Simulation summary

an As dangling bond (backed by two Ga and one As) with added OH near the interface of Al2O3 on As-terminated GaAs(001) (1.2 Å into the GaAs from interface 2, the lower As-terminated (001) face of GaAs against Al2O3) was studied in HISS (remark: one site in one model; one charge is only metastable; a lower structure may be missing; the passivant also bonds to other atoms; the passivant doesn't stay bonded at the defect; the defect moves or rebonds away from this site; a nearby site is lower; a lower state of another sort isn't counted; its depth differs with its charge; the same calculation in HSE06 missed its lab check), where its transition level above valence band of GaAs (-1/-2) equals -0.96 eV.